* rutile SnO₂, V(Sn), charge -1, spin 1/2, about C1 symmetry, nucleus: Sn with 6 O at 2.04 to 2.09 Å, 4.13 Å from the atom with the most spin: PBEsol on HSE06 geometries (remark: the state is in doubt; the isotropic part lacks core polarization) a_iso(¹¹⁹Sn) 22.9 MHz, A_dip(¹¹⁹Sn) (A∥ = A_iso + 2A_dip) -2.16 MHz